Simulation summary

crystal; symmetry; case; theory; remark; result
MoCoNi2; Cmcm; -; EAM (force field); doubtful: it relaxed to a cell whose proportions differ from the given one's by over 8%; volume 12.1 Å³/atom
SnPb4HgSe6; C2; -; BEEF-vdW; doubtful: it includes the strain energy of another functional's geometry; energy of formation -0.44 eV/atom
Mo2WS6; Cm; neutral Mo-site vacancy (V_Mo), 36-site supercell, all Δμ = 0 relative to the elemental phases; r²SCAN+D3(BJ)-ATM; doubtful: it includes the strain energy of another functional's geometry; defect formation energy 7.25 eV
Ni6ScP4; P-6m2; neutral interstitial C (C_i), 33-atom supercell; HSE06; -; density of states within about 0.4 eV of the Fermi level 0.268 states/eV per atom